Calculated properties

ZnV$_4$C$_2$P (space group P$\bar{6}$m2, #187), on the lattice of V4AlC2P by PBEsol+DMFT → calculated bandgap 0.0 eV
In2Al2N3As (space group Pm), -2% biaxial strain in the (001) plane by BLYP → calculated bandgap 0.0 eV
H$_3$OBr (space group R3m, #160) by HSE06+D3 → calculated bandgap 5.7 eV
TiHfMg$_2$O$_6$ (space group R3, #146), -1.5% uniaxial strain along [0001] by HSE06 → calculated bandgap 5.4 eV
GaIn$_2$Na$_3$O$_6$ (space group P$\bar{3}$1m, #162), +2% uniaxial strain along [0001] by evGW0@r2SCAN → calculated bandgap 4.1 eV
In2GaAlN4 (space group Pm) by HSE06 → calculated bandgap 1.7 eV
ZnRh$_4$Mg$_2$Si (space group P4/mmm, #123) by PBEsol → calculated bandgap 0.0 eV
Sn$_2$ClF$_5$ (space group I4mm, #107) by LDA → calculated bandgap 2.3 eV
PdKNa$_2$Cl$_5$F (space group Cm, #8) by r2SCAN → calculated bandgap 0.0 eV
Zn$_2$Cu$_2$CaB (space group P4/mmm, #123), on the lattice of CaRu2Zn2B by HISS → calculated bandgap 0.0 eV
Pb$_2$CuP$_3$ (space group Imm2, #44) by LAK → calculated bandgap 0.0 eV
ZnSnO$_2$ (space group P6$_3$mc, #186) by evGW@r2SCAN → calculated bandgap 1.9 eV
Ga2Al3Sb5 (space group R3m) by HSE06 → calculated bandgap 1.3 eV
Al$_2$Cd$_2$Se$_3$Te$_2$ (space group P$\bar{3}$m1, #164), on the lattice of Mg2Al2Se3Te2 by DD-r2SCANH → calculated bandgap 2.0 eV
RhClIBr (space group C2, #5) by SCAN+rVV10 → calculated bandgap 1.4 eV
Al$_2$GaInN$_4$ (space group C2/m, #12) by MGGAC → calculated bandgap 3.3 eV
Ti$_2$MoWS$_2$Te$_6$ (space group Cm, #8) by r2SCAN+rVV10 → calculated bandgap 0.0 eV
Si$_5$CGe$_4$ (space group R3m, #160), -3% uniaxial strain along [0001], other dimensions held by HSE06 → calculated bandgap 0.0 eV
Sn$_3$Ga$_3$Au$_2$CuZr$_3$ (space group P$\bar{1}$, #2), -3% biaxial strain in the (010) plane, other dimensions held by MS-PBEl → calculated bandgap 0.0 eV
ReTi$_2$V$_9$ (space group Cmmm, #65), +3% biaxial strain in the (010) plane by r2SCAN → calculated bandgap 0.0 eV
PbZrSrO$_5$ (space group P$\bar{1}$, #2), on the lattice of CaZrPbO5 by HISS+SOC → calculated bandgap 3.7 eV
GeSn$_2$Te$_3$ (space group P$\bar{3}$m1, #164) by HSE06 → calculated bandgap 0.3 eV
Al$_3$Ta$_4$ (space group P6/mmm, #191) by PBEsol → calculated bandgap 0.0 eV
ScInRb$_2$S$_4$ (space group P2/m, #10) by HSE06 → calculated bandgap 2.4 eV